| Crystal | Space group | Functional | Bulk elastic modulus [GPa] |
|---|---|---|---|
| HfTi3B8 | P6/mmm | PBEsol | 264 |
| NbMoN2 | Imm2 | r2SCAN | 349 |